Task: estimate the r2SCAN+U result for NiAlCrO4 (P4122) (at 300 K).
Answer: phonon frequency below which 50% of the heat is carried for a grain size of 100 nm 123 1/cm and phonon frequency below which 90% of the heat is carried for a grain size of 100 nm 278 1/cm

Q: What does r2SCAN give for CrV3Se6 (P-1, triclinic) (at 600 K)?
A: The upper cut-off frequency enclosing 50% of the integrated spectral thermal conductivity κ(ω) is 49 1/cm and the upper cut-off frequency enclosing 90% of the integrated spectral thermal conductivity κ(ω) is 138 1/cm.

Task: estimate the r2SCAN+U and HSE06 result for K3CrO4 (Fmm2, orthorhombic).
Answer: largest thickness-shear coupling k² 4.8 %, largest effective e_31 of a substrate-clamped film 0.34 C m⁻² and maximum energy harvesting figure of merit 1.4 GPa

Task: estimate the r2SCAN result for LaAg3P2S8 (C2/c, monoclinic).
Answer: average on-site force constant of Ag 41 N/m, average on-site force constant of La 119 N/m, average on-site force constant of P 357 N/m and average on-site force constant of S 144 N/m